Computed values

[HSE06 hybrid DFT] KNaPdS2 (Cmc21), (010) face, 5.5 Å thick film: theoretical smallest direct gap = 2.493 eV
[HISS] In3AlAs4 (P3m1), (11-20) face, 8.4 Å thick film (remark: doubtful: it includes the strain energy of another functional's geometry): surface energy = 0.6 J/m²
[DFT (PBEsol)] TaNb2VN4 (P3m1), (11-20) surface, 7.2 Å film: mean distance to the nearest neighbour = 2.071 Å, distance between the film's outermost nuclei = 5.723 Å, shortest distance between two atoms = 1.908 Å
[DFT (PBEsol)] monoclinic indium vanadate (C2/m), Te dopant on an In site (site 1 of 2), 25% Te-doped: net spin moment of the cell = 1 μB, largest spin moment on one atom = 0.168 μB
[r2SCAN meta-GGA] LiZrPtGa (F-43m): lattice constant a = 6.310 Å, density = 9.598 g/cm³, mean distance to the nearest neighbour = 2.732 Å, shortest distance between two atoms = 2.732 Å
[r2SCAN meta-GGA] In5AlSb6 (P3m1), neutral Sb vacancy defect (site 2 of 6), 36 atoms per supercell, pure elements as reference (remark: doubtful): formation energy = 2.6 eV
[HSE06+D3(BJ)] HfTiSnS6 (R3), Zr dopant on a Hf site, 1 of 4 replaced: theoretical widest gap near the Fermi level = 0.978 eV, theoretical gap between filled and empty levels = 0.978 eV
[DFT (PBEsol)] Mg3Ni2In2 (R-3m), (11-20) face, 11.2 Å thick film: density of states within about 0.2 eV of the Fermi level = 0.447 states/eV per atom